crystal  symmetry  case  theory  remark  result
Fe_5/AlN(10-10) (clean surface)  -  lowest in energy among the heaped or upright isomers  r²SCAN+rVV10  -  shortest Fe-Fe distance within the cluster 2.32 Å; shortest distance to a surface N atom 1.89 Å; net Bader charge on the cluster 0.49 e; net Hirshfeld spin moment on the cluster 14.7 μB; adhesion energy against the free cluster frozen in this shape (positive if bound) 8.13 eV
GaN  -  nearest-neighbor B_Ga–Ca_Ga pair, charge -1, Cs symmetry, local vibrational mode: the 2nd highest of 8 found about its light atoms  DFT-r2SCAN  the structure may be metastable in r2SCAN  isotope shift of the harmonic wavenumber (¹⁰B in place of ¹¹B at the defect's B) 28.5 cm-1
O vacancy with 2 added H atoms near the amorphous Al2O3/amorphous SiO2 interface  -  z = 5.2 Å into amorphous Al2O3, with z = 0 at interface 1  DFT-HSE06  one site in one model; a metastable level; the glass itself may hold the carrier; the passivant doesn't stay bonded at the defect; includes a wider rearrangement of the stack; an unsure charge correction; this method missed its lab check  transition level above valence band of amorphous Al2O3 (+3/+2) 0.53 eV
an O vacancy with added 2 H near the interface of SiO2 on the polar faces of 4H-SiC  -  3.1 Å into the amorphous SiO2 from interface 1, the Si face, (0001), of 4H-SiC against SiO2  DFT-r2SCAN  one site in one model; shallow levels aren't counted; its depth differs with its charge  stable charge with the Fermi level at the VBM of 4H-SiC 2 e; stable charge with the Fermi level at the CBM of 4H-SiC 0.00 e
amorphous gallium zinc oxide with an atomic Ga:Zn ratio of 2:1  -  O atom (bonded to 1 Ga and 2 Zn; 2.81 Å from the defect) at interstitial H (charge -1; as H on metal; nearest metals Ga at 1.6 Å, Zn at 1.8 Å, Zn at 3.0 Å, Ga at 3.4 Å and Ga at 3.4 Å)  LAK on r²SCAN geometries  such values missed their lab check; a learned potential made the glass; usually not the lowest form at this charge  quadrupole coupling C_Q of ¹⁷O 5.13 MHz
water attack on the SiF2-NH Si-N bond of the cyclic silicon nitride cluster SiF2NH(SiH2NH) in aqueous solution  -  pure water, 3 explicit water molecules added, via the associative pathway  PBE0-D3(BJ)/SMD//B3LYP-D4  this method missed its lab check  Gibbs energy of the product complex relative to the separated reactants (25 °C) -112.8 kJ/mol
Ce-alloyed polar Pca2₁ ZrO2 with Ce on 12.5% of cation sites  -  lattice-matched to the polar phase's (111) plane under -2% biaxial strain, own minimum-energy orientation, cation disorder from a single Zr28Ce4O64 SQS  HSE06 on r²SCAN+rVV10 geometries  not checked against measurements  highest filled level relative to the polar Pca21 film's (aligned at the anions) 0.00 eV; lowest empty level relative to the polar Pca21 film's (aligned at the anions) 0.00 eV
Ir substituting for one Si atom at a depth of 0.7 Å in Si/Ti-terminated TiSi(210)  -  lattice constants b < c < a  rev-vdW-DF2  -  height of Ir above the clean surface's top atoms -0.80 Å; displacement of Ir from the lattice site 0.14 Å; distance from Ir to the nearest Ti 2.44 Å; distance from Ir to the nearest Si 2.45 Å; Bader charge of Ir -1.89 e; largest displacement of a host atom 0.09 Å
InP (110) surface, no adsorbates  -  etch step SOCl2(g) → 2 Cl (each on 1 In) + SO (on 1 In and 1 P) (SOCl2 breaking its S-Cl bond), 1.47 nm^2 surface supercell  transition-state theory on RPBE//r²SCAN+rVV10  not checked against measurements; a lower path may exist  log10 of the rate of crossing the barrier in s⁻¹ (from the gas at 1 Torr, per free site, 600 °C) -0.6
the reaction Si2Cl6* → 2 SiCl3* on Co/Si-terminated CoSi(100) precovered with 2.6 Me-amd per nm²  -  1.56 nm² cell, Me-amd: N,N'-dimethylacetamidinate  harmonic transition-state theory on optB88-vdW//rev-vdW-DF2  the same calculation in rev-vdW-DF2 missed its lab check on clean surfaces' barriers; the barrier may be too high, as the path starts above the reactants' lowest state; the barrier may be too low, as DFT didn't follow the whole path; may be too fast, as any rise to the separated fragments isn't counted  log10 of the forward rate constant in s⁻¹ (200 °C) 0.5; log10 of the forward rate constant in s⁻¹ (300 °C) 2.8; log10 of the forward rate constant in s⁻¹ (400 °C) 4.5; log10 of the reaction probability per collision from the gas (300 °C, if the layer doesn't block it) -2.8
hydroxylated α-cristobalite SiO2(101) (single silanols, 4.9 OH/nm²)  -  reaction O-BH2* + H2O → O-BH(OH)* + H2 (co-reactant's ligand exchange; following O-H* + BH3 → O-BH2* + H2; the grafted B is bonded to one O of the surface), slab area 1.63 nm² per cell  RPBE//r²SCAN+rVV10  not checked against measurements  adsorption energy before reaction (negative if bound) -0.47 eV; reaction energy (from the separated reactants to the separated products) -1.20 eV; reaction energy (from the separated reactants to the separated products, at the best site found) -1.28 eV; reaction energy (from the separated reactants to the adsorbed products, before desorption) -1.16 eV; desorption energy of the gaseous product -0.04 eV
rocksalt PbSe  Fm-3m  point defect Fe_Pb  r²SCAN+rVV10  -  Bader charge of the Fe atom (defect charge +1) 1.12 e; Bader charge of the Fe atom (defect charge 0) 0.99 e